{"compound": "tetragonal Ag2AlCu", "space_group": "P4mm", "method": "PET-MAD-S 1.6 (machine-learned potential)", "remark": "doubtful: it relaxed to a cell whose proportions differ from the given one's by over 8%", "elastic modulus C44 [GPa]": 61.68, "VRH Poisson's ratio": 0.349, "aggregate compressional wave velocity V_P [km/s]": 4.096, "aggregate shear-wave velocity V_S [km/s]": 1.973, "elastic-constant Debye temperature T_D [K]": 266.9}
{"compound": "BaCaAu2", "space_group": "Fm-3m", "method": "DFT-PBEsol", "elastic modulus C44 [GPa]": 8.38, "VRH Poisson's ratio": 0.384, "aggregate compressional wave velocity V_P [km/s]": 2.614, "aggregate shear-wave velocity V_S [km/s]": 1.133, "elastic-constant Debye temperature T_D [K]": 127.3}
{"compound": "tetragonal Cs2I4Mg", "space_group": "I4/mmm", "method": "DFT-r2SCAN", "elastic modulus C44 [GPa]": 2.64, "VRH Poisson's ratio": 0.318, "aggregate compressional wave velocity V_P [km/s]": 2.245, "aggregate shear-wave velocity V_S [km/s]": 1.159, "elastic-constant Debye temperature T_D [K]": 107.2}
{"compound": "tetragonal CuNiPtTa", "space_group": "I-4m2", "method": "SevenNet-0 (machine-learned potential)", "elastic modulus C44 [GPa]": 43.94, "VRH Poisson's ratio": 0.416, "aggregate compressional wave velocity V_P [km/s]": 3.977, "aggregate shear-wave velocity V_S [km/s]": 1.504, "elastic-constant Debye temperature T_D [K]": 211.0}